compound & symmetry & system & functional & remark & ¹⁷O principal hyperfine coupling constant (smallest in magnitude) [MHz] & intermediate-magnitude principal value of the ¹⁷O hyperfine tensor [MHz] & ¹⁷O A-tensor eigenvalue of largest magnitude [MHz] & core-polarisation term of the isotropic ¹⁷O HFCC [MHz] \\
\hline
theta-Al2O3 & C2/m & Hf on Al's site next to a vacancy of Al, charge +1, spin 3/2, on the Al site with 4 O at a mean 1.77 Å and the Al site with 4 O at a mean 1.77 Å, about Cs symmetry, nucleus: O with 1 Al at 1.81 Å and 1 Hf at 1.98 Å, 2.92 Å from the atom with the most spin & hybrid DFT (HSE06) & the ground state is unsure & 13.8 & 15.2 & -96.5 & 31.2 \\
A-type lanthanum sesquioxide & - & V$_\text{La}$-Hf$_\text{La}$, charge +1, spin 1/2, about C1 symmetry, nucleus: O with 4 La at 2.41 to 2.68 Å, 3.61 Å from the atom with the most spin & hybrid DFT (HSE06) & a lower, rearranged state exists & -0.04 & 0.04 & -8.91 & 2.41 \\
monoclinic ZrO2 & P21/c & Ga on Zr's site next to Hf on Zr's site, charge 0, spin 1/2, about C1 symmetry, nucleus: O with 3 Zr at 2.03 to 2.18 Å, 2.93 Å from the atom with the most spin & hybrid DFT (HSE06) & a lower, rearranged state exists & 0.18 & 0.48 & -12.8 & 3.57 \\
ordered Hf$_{0.5}$Zr$_{0.5}$O$_2$ & Pc & La$_\text{Zr}$-La$_\text{Zr}$, polar orthorhombic phase, Hf and Zr in alternate (001) planes, charge -1, spin 1/2, about C1 symmetry, nucleus: O with 1 O at 2.06 Å, 1 Hf at 2.08 Å, 1 Zr at 2.12 Å and 1 La at 2.30 Å, with the most spin & hybrid DFT (HSE06) & this charge is never the stable one & 24.1 & 24.9 & -234 & 74.1 \\
rutile TiO2 & P42/mnm & Co on Ti's site, charge +2, spin 3/2, about Cs symmetry, nucleus: O with 3 Ti at 1.93 to 2.01 Å, 2.78 Å from the atom with the most spin & hybrid DFT (HSE06) & a lower, rearranged state exists & -0.64 & -3.51 & -5.27 & 1.97 \\
tetragonal germanium(IV) oxide & - & F$_\text{O}$-As$_\text{Ge}$, charge +1, spin 1/2, about Cs symmetry, nucleus: O with 2 Ge at 1.88 to 1.89 Å and 1 As at 1.93 Å, 1.93 Å from the atom with the most spin, mean of 2 alike & hybrid DFT (HSE06) & this charge is never the stable one & -99.4 & -100 & -147 & 11.2 \\
α-quartz SiO2 & P3221 & Ge on Si's site next to interstitial Cu, charge 0, spin 1/2, about C1 symmetry, nucleus: O with 1 Si at 1.60 Å and 1 Ge at 1.81 Å, 3.2 Å from the atom with the most spin & hybrid DFT (HSE06) & this charge is never the stable one & -55.9 & -56.3 & -117 & 15.8 \\
tetragonal zirconium(IV) silicate & I4$_1$/amd & H$_\text{i}$-V$_\text{O}$, charge 0, spin 1/2, about Cs symmetry, nucleus: O with 1 Si at 1.63 Å and 2 Zr at 2.18 to 2.20 Å, 2.18 Å from the atom with the most spin & hybrid DFT (HSE06) & this charge is never the stable one & 6.21 & 9.59 & 12.1 & -1.64 \\
monoclinic hafnium(IV) oxide & P2$_1$/c & N$_\text{i}$-Sn$_\text{Hf}$, charge +2, spin 1/2, about C1 symmetry, nucleus: O with 1 N at 1.37 Å and 3 Hf at 2.24 to 2.41 Å, 1.37 Å from the atom with the most spin & hybrid DFT (HSE06) & - & 5.83 & 8.31 & -55.1 & 14.6 \\
tetragonal SrTiO3 & I4/mcm & Tc on Ti's site, charge +1, spin 1, about C1 symmetry, nucleus: O with 2 Ti at 1.87 to 2.04 Å and 2 Sr at 2.73 Å, 4.37 Å from the atom with the most spin, mean of 2 alike & hybrid DFT (HSE06) & some of the distortion may be the host's own & 0.03 & 0.04 & -1.66 & 0.37 \\
cubic Y2O3 & Ia-3 & Al on Y's site next to Al on Y's site, charge -1, spin 1/2, on the Y site with 6 O at a mean 2.28 Å and the Y site with 6 O at a mean 2.28 Å, about C1 symmetry, nucleus: O with 1 Al at 1.86 Å and 3 Y at 2.37 to 2.40 Å, 2.4 Å from the atom with the most spin & hybrid DFT (HSE06) & - & -16.9 & -17.5 & -23.9 & 0.86 \\
rocksalt magnesium monoxide & - & V$_\text{Mg}$-F$_\text{O}$, charge 0, spin 1/2, about C4v symmetry, nucleus: O with 5 Mg at 2.14 to 2.23 Å, with the most spin & hybrid DFT (HSE06) & HSE06, which gave the structure, may spread the hole too far & 69.0 & 69.0 & -279 & 97.5 \\
hafnon (hafnium(IV) silicate) & - & Sn$_\text{Hf}$, charge +1, spin 1/2, about C1 symmetry, nucleus: O with 1 Si at 1.66 Å and 2 Hf at 2.20 to 2.27 Å, 2.35 Å from the atom with the most spin & hybrid DFT (HSE06) & - & 5.38 & 6.64 & -153 & 44.7 \\